Computed values

| formula | case | functional | remark | result |
|---|---|---|---|---|
| (0001) surface of β-Si3N4 with OH and NH coverages of 6.0 and 6.0 nm⁻² | surface N atom (bonded to H and Si, and to O of the adsorbate; donating an H bond to O; 1.3 Å below the adsorbate-free surface's top heavy atom) beside adsorbed atomic O, areal coverage of 0.67 per square nanometer | HSE06 ΔSCF on r2SCAN+rVV10 geometries | its lab check passed, but had no case like this; the surface is metastable, as it has a lower form; a bond of the surface opens | N 1s BE (vs. E_vac of the adsorbate-free surface, one-point calibration to experiment) 405.47 eV; E_B(N 1s) − E_B(substrate N 1s) 2.56 eV |
| aminated monoclinic HfO2(001) with 3.8 × 10¹⁴ cm⁻² bridging NH2 and 3.8 × 10¹⁴ cm⁻² bridging OH | surface N atom (bonded to 2 H and Hf, and to Hf of the adsorbate; donating an H bond to O; 0.6 Å above the adsorbate-free surface's top heavy atom) beside reacted Hf(NMe2)4 (turned into C8H25HfN4 (with H from the slab, on N and O)), areal coverage of 0.95 per square nanometer | r2SCAN ΔSCF on r2SCAN+rVV10 geometries | its lab check passed, but had no case like this; the surface is metastable, as it has a lower form; other products may be lower | N 1s BE (vs. E_vac of the adsorbate-free surface, one-point calibration to experiment) 402.10 eV |